isolated slab of 2 cation layers cleaved from bulk rutile TiO2 (P42/mnm) along the (100) plane, unpassivated / one-shot HSE06 on r2SCAN+rVV10 orbitals and geometries (remark: not checked against measurements; the film left that phase as it relaxed, and what it became depends on the search; one-shot gaps come out too wide in this compound; the k-mesh can miss a band edge) / electron affinity referenced to the mean vacuum level of the two surfaces 4.24 eV / calculated bandgap energy (counting any surface states) 5.52 eV
isolated slab with 3 metal-atom layers built from bulk P21/c Hf0.5Zr0.5O2 in the (-111) orientation, alternating Hf and Zr planes, 4 O per surface per 44 Å² cell replaced by 2 F each / one-shot HSE06 on r2SCAN+rVV10 orbitals and geometries (remark: not checked against measurements; the k-mesh can miss a band edge) / electron affinity E_vac − EC (bulk EC, avg. of both faces) 5.05 eV
a free-standing (001) film of 6 cation layers cut from monoclinic (P21/c) HfO2, with 1 × (3 O replaced by 2 N) on each face per 26 Å² cell / HSE06 on r2SCAN+rVV10 geometries (remark: not checked against measurements; the k-mesh can miss a band edge) / electron affinity E_vac − EC (bulk EC, avg. of both faces) 3.15 eV
isolated slab with 5 metal-atom layers built from bulk P21/c ZrO2 in the (011) orientation, unpassivated / HSE06 on r2SCAN+rVV10 geometries (remark: not checked against measurements; the k-mesh can miss a band edge) / electron affinity from the bulk band edge for the surface with the higher vacuum level 2.17 eV / electron affinity χ of the lower-E_vac face, referenced to the bulk conduction band minimum 1.77 eV
free-standing (0001) film of 6 cation layers cut from layered hexagonal (P63/mmc) ZnO, pristine surface, indexed using lattice parameters 3.4, 3.4 and 4.4 Å / HSE06 on r2SCAN+rVV10 geometries (remark: not checked against measurements; the k-mesh can miss a band edge) / electron affinity E_vac − EC (bulk EC, avg. of both faces) 3.66 eV
isolated slab of 6 cation layers cleaved from bulk rutile SnO2 (P42/mnm) along the (101) plane, each face losing 1 O per 27 Å² and gaining 2 F for every O lost / one-shot HSE06 on r2SCAN+rVV10 orbitals and geometries (remark: not checked against measurements; a one-shot gap may be too wide; the k-mesh can miss a band edge) / electron affinity referenced to the mean vacuum level of the two surfaces 7.00 eV / calculated bandgap energy (counting any surface states) 2.99 eV